DFT results

Formula, Case, Method, Remark, Ionisation energy [eV]
GeYSbTe4, isolated sheet, PBE, doubtful, 3.65
ZnSnCl6, sheet, PBEsol, -, 7.87
WTeSe, "sheet, +1.5% biaxial strain in its plane", LDA, -, 5.13
ordered W0.25Mo0.75S2, "isolated sheet, uniaxially strained by +1.5% along a shortest lattice vector", r2SCAN, -, 6.00
ordered PbS0.5Se0.5, "isolated sheet, isotropic in-plane strain of +1%", vdW-DF-cx, doubtful, 4.49
zirconium titanium tin selenide ZrTiSn2Se8, isolated sheet, HSE06, -, 6.33
SnGeTe2, sheet, rev-vdW-DF2, -, 4.65
ordered W0.5Mo0.5O3, isolated sheet, HSE06, doubtful, 9.01
GeSe, sheet, LDA, -, 4.41
calcium magnesium chloride CaMg2Cl6, isolated sheet, PBEsol, -, 8.19
zinc chloride, "isolated sheet, isotropic in-plane strain of -2%", AM05, -, 7.54
ordered Cd0.5Hg0.5Br2, isolated sheet, HSE06, -, 7.90
Bi2InSbTe6, isolated sheet, rSCAN, doubtful, 5.37
indium monosulfide, isolated sheet, r2SCAN, -, 5.99
cadmium manganese chloride CdMnCl4, "isolated sheet, isotropic in-plane strain of +3.6%", PBEsol+U, -, 7.48
platinum disulfide, isolated sheet, PBE, -, 6.35